Computed values

1. bare Pt(111) substrate, ordered monolayer of the amine C18H39N (R-NH2 → RNH2*, R = octadecyl), 5 molecules per nm², 1 per cell: rev-vdW-DF2 (remark: this kind of calculation missed its lab check) monolayer thickness (from the uncoated surface's top atom to the molecules', not counting H) 21.7 Å
2. bare Al(111), ordered monolayer of the alkyne C12H5F17 (R-C≡CH → RCC* + ½ H2, R = 1H,1H,2H,2H-perfluorodecyl), 2.42 molecules per nm², 1 per cell: rev-vdW-DF2 (remark: this kind of calculation missed its lab check) monolayer thickness (from the uncoated surface's top atom to the molecules', not counting H) 10.8 Å
3. bare Au(111) substrate, ordered monolayer of the carboxylic acid C11H5F17O2 (R-COOH → RCOO* + ½ H2, R = 1H,1H,2H,2H-perfluorodecyl), 2.29 molecules per nm², 1 per cell: rev-vdW-DF2 (remark: this kind of calculation missed its lab check; without the herringbone reconstruction) monolayer thickness (from the uncoated surface's top atom to the molecules', not counting H) 11.1 Å
4. bare Co(0001) substrate, ordered monolayer of the carboxylic acid C19H38O2 (R-COOH → RCOO* + ½ H2, R = octadecyl), 4.76 molecules per nm², 1 per cell: rev-vdW-DF2 (remark: this kind of calculation missed its lab check) monolayer thickness (from the uncoated surface's top atom to the molecules', not counting H) 21.6 Å
5. adsorbate-free ZrN(100), ordered monolayer of the phosphonic acid C18H39O3P (R-PO(OH)2 → RPO3H* + ½ H2, R = octadecyl), 3.18 molecules per nm², 1 per cell: rev-vdW-DF2 (remark: this kind of calculation missed its lab check) monolayer thickness (from the uncoated surface's top atom to the molecules', not counting H) 16.6 Å
6. bare rutile GeO2(110), ordered monolayer of the amine C10H6F17N (R-NH2 → RNH2*, R = 1H,1H,2H,2H-perfluorodecyl), 2.24 molecules per nm², 2 per cell: rev-vdW-DF2 (remark: this kind of calculation missed its lab check; sensitive to the slab's thickness) monolayer thickness (from the uncoated surface's top atom to the molecules', not counting H) 9.1 Å
7. adsorbate-free wurtzite-structure ZnO(10-10), ordered monolayer of the carboxylic acid C8H8O2 (R-COOH → RCOO* + H*, R = benzyl, H* on a surface anion), 2.39 molecules per nm², 2 per cell: rev-vdW-DF2 (remark: this kind of calculation missed its lab check) monolayer thickness (from the uncoated surface's top atom to the molecules', not counting H) 4.5 Å
8. bare rutile SnO2(110), ordered monolayer of the alcohol C10H5F17O (R-OH → RO* + H*, R = 1H,1H,2H,2H-perfluorodecyl, H* on a surface anion), 1.86 molecules per nm², 2 per cell: rev-vdW-DF2 (remark: this kind of calculation missed its lab check; sensitive to the slab's thickness) monolayer thickness (from the uncoated surface's top atom to the molecules', not counting H) 8.0 Å
9. bare W(110) substrate, ordered monolayer of the thiol C18H38S (R-SH → RS* + ½ H2, R = octadecyl), 3.54 molecules per nm², 1 per cell: rev-vdW-DF2 (remark: this kind of calculation missed its lab check) monolayer thickness (from the uncoated surface's top atom to the molecules', not counting H) 16.5 Å
10. H-capped diamond(111), each top C atom bonded to exactly one H, ordered monolayer of the alkene C12H7F17 (C-H* + R-CH=CH2 → C-CH2CH2R*, R = 1H,1H,2H,2H-perfluorodecyl), 3.04 molecules per nm², 1 per cell: rev-vdW-DF2 (remark: this kind of calculation missed its lab check) monolayer thickness (from the uncoated surface's top atom to the molecules', not counting H) 12.6 Å
11. bare Rh(111) substrate, ordered monolayer of the sulfonic acid C4H10O3S (R-SO3H → RSO3* + ½ H2, R = butyl), 4.6 molecules per nm², 2 per cell: rev-vdW-DF2 (remark: this kind of calculation missed its lab check) monolayer thickness (from the uncoated surface's top atom to the molecules', not counting H) 7.1 Å
12. bare Re(0001) substrate, ordered monolayer of the amine C6H7N (R-NH2 → RNH2*, R = phenyl), 5.08 molecules per nm², 2 per cell: rev-vdW-DF2 (remark: this kind of calculation missed its lab check; not every molecule is bonded to the surface) monolayer thickness (from the uncoated surface's top atom to the molecules', not counting H) 6.3 Å
13. bare Mo(110) substrate, ordered monolayer of the phosphonic acid C7H9O3P (R-PO(OH)2 → RPO3H* + ½ H2, R = benzyl), 3.58 molecules per nm², 1 per cell: rev-vdW-DF2 (remark: this kind of calculation missed its lab check) monolayer thickness (from the uncoated surface's top atom to the molecules', not counting H) 7.0 Å
14. adsorbate-free θ-phase TaN(0001) with Ta as the top layer, ordered monolayer of the amine C6H7N (R-NH2 → RNH2*, R = phenyl), 3.84 molecules per nm², 2 per cell: rev-vdW-DF2 (remark: this kind of calculation missed its lab check; a ring has leant over, and binds through its carbons) monolayer thickness (from the uncoated surface's top atom to the molecules', not counting H) 4.3 Å
15. adsorbate-free RuAl(110), ordered monolayer of the sulfonic acid C18H38O3S (R-SO3H → RSO3* + ½ H2, R = octadecyl), 3.99 molecules per nm², 1 per cell: rev-vdW-DF2 (remark: this kind of calculation missed its lab check; r2SCAN+rVV10's magnetism here may be an artefact) monolayer thickness (from the uncoated surface's top atom to the molecules', not counting H) 19.1 Å
16. hydroxylated alpha-phase Al2O3 (1-102) carrying terminal OH at 4.1 nm⁻² and bridging OH at 4.1 nm⁻², ordered monolayer of the silanetriol C4H12O3Si (O-H* + R-Si(OH)3 → O-Si(OH)2R* + H2O, R = butyl), 4.11 molecules per nm², 1 per cell: rev-vdW-DF2 (remark: this kind of calculation missed its lab check; the silanes aren't cross-linked) monolayer thickness (from the uncoated surface's top atom to the molecules', not counting H) 4.7 Å
17. bare Ta(110), ordered monolayer of the sulfonic acid C18H38O3S (R-SO3H → RSO3* + ½ H2, R = octadecyl), 5.21 molecules per nm², 2 per cell: rev-vdW-DF2 (remark: this kind of calculation missed its lab check) monolayer thickness (from the uncoated surface's top atom to the molecules', not counting H) 24.0 Å
18. (001) face of bare monoclinic ZrO2, ordered monolayer of the sulfonic acid C6H6O3S (R-SO3H → RSO3* + H*, R = phenyl, H* on a surface anion), 2.48 molecules per nm², 2 per cell: rev-vdW-DF2 (remark: this kind of calculation missed its lab check; includes a rearrangement of the surface) monolayer thickness (from the uncoated surface's top atom to the molecules', not counting H) 4.3 Å
19. bare Ga2O3(010) in its β phase, ordered monolayer of the sulfonic acid C12H26O3S (R-SO3H → RSO3* + H*, R = dodecyl, H* on a surface anion), 2.91 molecules per nm², 2 per cell: rev-vdW-DF2 (remark: this kind of calculation missed its lab check) monolayer thickness (from the uncoated surface's top atom to the molecules', not counting H) 11.0 Å
20. bare hexagonal La2O3(0001), ordered monolayer of the amine C10H6F17N (R-NH2 → RNH2*, R = 1H,1H,2H,2H-perfluorodecyl), 2.49 molecules per nm², 1 per cell: rev-vdW-DF2 (remark: this kind of calculation missed its lab check) monolayer thickness (from the uncoated surface's top atom to the molecules', not counting H) 11.2 Å
21. bare Ag(111) substrate, ordered monolayer of the sulfonic acid C8H18O3S (R-SO3H → RSO3* + ½ H2, R = octyl), 3.47 molecules per nm², 1 per cell: rev-vdW-DF2 (remark: this kind of calculation missed its lab check) monolayer thickness (from the uncoated surface's top atom to the molecules', not counting H) 9.4 Å
22. bare Ni(111) substrate, ordered monolayer of the sulfonic acid C8H18O3S (R-SO3H → RSO3* + ½ H2, R = octyl), 3.21 molecules per nm², 1 per cell: rev-vdW-DF2 (remark: this kind of calculation missed its lab check) monolayer thickness (from the uncoated surface's top atom to the molecules', not counting H) 8.6 Å
23. bare Ir(111), ordered monolayer of the phosphonic acid C6H7O3P (R-PO(OH)2 → RPO3* + H2, R = phenyl), 3.93 molecules per nm², 2 per cell: rev-vdW-DF2 (remark: this kind of calculation missed its lab check) monolayer thickness (from the uncoated surface's top atom to the molecules', not counting H) 7.1 Å
24. adsorbate-free TiN(100), ordered monolayer of the carboxylic acid C19H38O2 (R-COOH → RCOO* + ½ H2, R = octadecyl), 3.74 molecules per nm², 1 per cell: rev-vdW-DF2 (remark: this kind of calculation missed its lab check) monolayer thickness (from the uncoated surface's top atom to the molecules', not counting H) 18.0 Å
25. adsorbate-free NiAl(110), ordered monolayer of the alkyne C6H10 (R-C≡CH → RCC* + ½ H2, R = butyl), 4.33 molecules per nm², 1 per cell: rev-vdW-DF2 (remark: this kind of calculation missed its lab check) monolayer thickness (from the uncoated surface's top atom to the molecules', not counting H) 5.6 Å
26. bare Cu(110), ordered monolayer of the amine C8H19N (R-NH2 → RNH2*, R = octyl), 5.58 molecules per nm², 1 per cell: rev-vdW-DF2 (remark: this kind of calculation missed its lab check) monolayer thickness (from the uncoated surface's top atom to the molecules', not counting H) 12.2 Å
27. bare MgO(100), ordered monolayer of the carboxylic acid C9H18O2 (R-COOH → RCOO* + H*, R = octyl, H* on a surface anion), 3.25 molecules per nm², 2 per cell: rev-vdW-DF2 (remark: this kind of calculation missed its lab check) monolayer thickness (from the uncoated surface's top atom to the molecules', not counting H) 8.6 Å
28. bare rutile TiO2(110), ordered monolayer of the carboxylic acid C3H6O2 (R-COOH → RCOO* + H*, R = ethyl, H* on a surface anion), 5.23 molecules per nm², 2 per cell: rev-vdW-DF2 (remark: this kind of calculation missed its lab check; sensitive to the slab's thickness; not every molecule is bonded to the surface; protons moved, so the layer isn't quite the equation's product) monolayer thickness (from the uncoated surface's top atom to the molecules', not counting H) 4.3 Å
29. bare CoSi2(111), ending in a Si-Co-Si trilayer, ordered monolayer of the carboxylic acid C9H18O2 (R-COOH → RCOO* + ½ H2, R = octyl), 4.1 molecules per nm², 2 per cell: rev-vdW-DF2 (remark: this kind of calculation missed its lab check) monolayer thickness (from the uncoated surface's top atom to the molecules', not counting H) 10.1 Å